Calculated properties

r2SCAN + dilute-defect thermodynamics gives one extra Ta atom in Ta2Si (ditantalum silicide) (space group I4/mcm) (Si-site kick-out, with the displaced Si kept in the cell) (remark: not checked against measurements) an E_f,eff (low T, stoichiometric composition) of 7.75 eV. RPBE + dilute-defect thermodynamics gives one extra Al atom in RuAl (ruthenium aluminide) (space group Pm-3m) (Ru-site kick-out, with the displaced Ru kept in the cell) (remark: not checked against measurements; may not be converged with the cell's size; may depend on the cell's size) an E_f,eff (low T, stoichiometric composition) of 5.21 eV. r2SCAN + dilute-defect thermodynamics gives one extra Lu atom in Al2Lu (space group Fd-3m) (Al-site kick-out, with the displaced Al kept in the cell) (remark: not checked against measurements; may not be converged with the cell's size) an E_f,eff (low T, stoichiometric composition) of 5.07 eV.